First-principles data

full-Heusler Ru2TaAl (temperature: 300, bands: hse06, doping: 20) was studied in Boltzmann transport at a constant relaxation time (r2SCAN's bands fitted to HSE06's, with spin-orbit coupling), where its S (p-type, 10²⁰ cm⁻³, 300 K, constant τ) equals 88 μV K⁻¹, its inertial (conductivity) effective mass at 300 K with 10²⁰ holes/cm³ equals 0.33 m0, its p-type Nv*K* at 300 K and a carrier density of 10²⁰ cm⁻³ equals 2.9, its maximum p-type power factor at 300 K (τ = 10 fs) equals 6.9 μW/(cm K²), its best-axis power factor S²σ at optimal hole doping at 300 K for a relaxation time of 10 fs equals 6.9 μW/(cm K²) and its thermoelectric power factor (PF) anisotropy ratio, best/worst axis, with hole doping optimised for the best axis (T = 300 K) equals 1.0.